| crystal | symmetry | system | method | remark | result | lab value |
|---|---|---|---|---|---|---|
| ordered In0.5Al0.25Ga0.25N | Pm | - | PBEsol+D3 | - | energy of mixing ΔE_mix (reference states: InGaN2 and InAlN2, both in space group Pmn21) 1.253 meV per atom | - |
| ThRhAl | P31m | neutral Rh vacancy (next to 6 Al and 3 Th), 27-atom cell | r2SCAN | - | electronic density of states near the Fermi level (within about 0.4 eV) 0.653 states/eV per atom | - |
| NiSi2 | Fm-3m | - | r2SCAN | doubtful | electronic density of states near the Fermi level (within about 0.4 eV) 0.298 states/eV per atom | - |
| CaIrSi3 (calcium iridium silicide) | I4mm | In_{Si} center (5-fold site), 1 in 15 | optB88-vdW | - | electronic density of states near the Fermi level (within about 0.4 eV) 0.348 states/eV per atom | - |
| K2Au3 | Immm | - | PBE | doubtful: it includes the strain energy of another functional's geometry | formation enthalpy -0.31 eV per atom | - |
| ordered CsCl0.2Br0.8 | I4/m | (100) facet, 5.6 Å film | PET-OMAD-S (machine-learned potential) | - | surface energy γ 0.11 J/m² | - |
| ordered Ge0.5Si0.5O2 | P2/c | (001) facet, 4.7 Å film | r2SCAN | - | average nearest-neighbor distance 1.633 angstrom; vertical distance between the film's topmost and bottommost nuclei 3.931 angstrom; minimum distance between any two atoms 1.602 angstrom | - |
| KLaHf2O6 (potassium lanthanum hafnium oxide) | I-42m | La_{Hf}^{×} center, 40-atom cell, from the pure elements | vdW-DF-C09 | doubtful: it includes the strain energy of another functional's geometry | E_form 5.31 eV | - |
| B2NP | R3m | (11-20) facet, 10.2 Å film | MS2 | - | EA 4.69 eV | - |
| fluorite-type CoSi2 | Fm-3m | (110) surface, 9.4 Å film | LDA | doubtful: it includes the strain energy of another functional's geometry | surface energy γ 2.10 J/m² | - |
| HfSnS4 (hafnium tin sulfide) | P3m1 | V_{Sn}^{×} center, 24-atom cell, from the pure elements | r2SCAN+D3(BJ) | - | E_form 4.17 eV | - |
| intermetallic Ta3Mo | Fm-3m | - | PBEsol | - | V/N 17.0 Å^3/atom | - |
| NiAl | R-3m | - | PBE | - | electronic density of states near the Fermi level (within about 0.2 eV) 0.405 states/eV per atom; average Fermi velocity 6.278 10⁵ m/s | - |
| ordered Mg0.8Zn0.2O | Immm | - | PBEsol | - | V/N 9.4 Å^3/atom | - |
| Li6La2C2SeS | Cm | - | AM05 | doubtful | electron effective mass m* 3.12 m_e | - |
| GaTeCl | Pnnm | isolated sheet, 1 layer | r2SCAN+D3(BJ) | - | directionally averaged hole effective mass (harmonic mean) 0.303 m_e | - |
| NbV3O10 (niobium vanadium oxide) | Pm | - | r2SCAN | - | mass per unit volume 3.352 g/cm³; average nearest-neighbor distance 1.732 angstrom; a 4.987 angstrom; cell parameter along the b axis 3.315 angstrom; c 12.16 angstrom; conventional-cell β 90.48 degrees | - |
| 4H-tin disulfide | - | - | LDA | - | electron effective mass m* 0.34 m_e | - |
| HfZr2N3 (hafnium zirconium nitride) | I4/mmm | - | PBEsol | - | a 3.207 angstrom; c 13.61 angstrom; mass per unit volume 9.562 g/cm³; average nearest-neighbor distance 2.239 angstrom; minimum distance between any two atoms 2.209 angstrom | - |
| HfSnO4 (hafnium tin oxide) | Cmmm | (100) facet, 13.4 Å film | LDA | - | ionisation energy 7.77 eV | - |
| Li3NbS4 (lithium niobium sulfide) | P-43m | Ga_{Li} center, 16.7% Ga | LDA | - | calculated largest gap near EF 1.637 eV; calculated ε(lowest unoccupied) − ε(highest occupied) 1.637 eV | - |
| Cs2PdCl4 | P4/mmm | neutral Pd vacancy, 28-atom cell, from the pure elements | PBE | doubtful: it includes the strain energy of another functional's geometry | E_form 3.41 eV | - |
| intermetallic CoCu2 | I4/mmm | - | RPBE | - | net spin moment 0.54 μ_B/atom | - |
| cadmium titanate | R32 | - | GW (G0W0 from PBE) | - | calculated band-gap energy 3.25 eV | CdTiO3 (phase not stated): band gap 2.8 eV |